Calculated properties

At the LAK on r2SCAN geometries level, an O atom (bonded to 2 In and 1 Ga; 2.69 Å from the defect) at an O vacancy (charge 0; the missing O was bonded to 1 In and 2 Ga; nearest metals Ga at 1.5 Å, In at 1.7 Å, Ga at 2.5 Å, Zn at 3.3 Å and In at 3.4 Å) in low-density amorphous structure of InGaZnO4 at 5.53 grams per cubic centimetre (remark: such values missed their lab check; a learned potential made the glass) shows an electric quadrupole coupling constant C_Q of the O-17 nucleus of 4.57 MHz.